Calculated properties

P6/mmm NbAu2(11-20) on Fm-3m PbS(100) was studied in r2SCAN+rVV10 (remark: this method failed a lab check: work of separation), where its W_sep equals 1.74 J/m².

orthorhombic VB(010) with a tetragonal Mo5Si3(100) overlayer was studied in r2SCAN+rVV10, where its W_sep equals 4.85 J/m², its minimum atom–atom distance between film and substrate equals 2.33 Å and its contact potential difference V_CPD equals 0.239 eV.

Within r2SCAN+rVV10, the Ca(111)/Mo-ended tungsten carbide-type MoC(0001) interface is found to have a W_sep of 2.06 J/m², an interfacial work of adhesion (bounded above by 2γ of the metal) of 1.12 J/m², a wetting angle θ of 0 deg and an interfacial distance of 2.80 Å.

cubic CdTe(110) with a monoclinic SrNb2O6(010) overlayer was studied in r2SCAN+rVV10, where its W_sep equals 0.427 J/m², its minimum atom–atom distance between film and substrate equals 2.32 Å and its interfacial dipole shift equals -0.564 eV.

C2/m Ni3Sn4(100) on P63/mmc Pr(0001) was studied in r2SCAN+rVV10, where its W_sep equals 2.85 J/m², its minimum atom–atom distance between film and substrate equals 2.54 Å and its contact potential difference V_CPD equals 0.846 eV.

Within r2SCAN+rVV10, hexagonal CaIn2P2(10-10) with a fcc Au(110) overlayer (remark: this method failed a lab check: work of separation) is found to have a W_sep of 1.23 J/m².

Im-3m Nb(100) on Cmc21 Ca3Ti2O7(100) was studied in r2SCAN+rVV10 (remark: this method failed a lab check: work of separation), where its W_sep equals 1.86 J/m².

Within r2SCAN+rVV10, tetragonal WO3(001) with a B2 TbMg(100) overlayer (remark: this method failed a lab check: work of separation) is found to have a W_sep of 4.60 J/m².